Simulation summary

Measurements on V2O3 (monoclinic, C2/c) find an optical gap of 0.66 eV (low-temperature insulating phase). According to HSE, V$_2$O$_3$ (P$\bar{1}$, #2) has a calculated direct gap E$_g$^dir of 2.46 eV.

According to r²SCAN+rVV10, K$_4$Pu$_3$SbS$_8$ (R$\bar{3}$m, #166) has a nearest-neighbour Sb–S distance of 2.79 Å, a nearest-neighbour Pu–S distance of 2.81 Å and a nearest-neighbour K–S distance of 3.18 Å.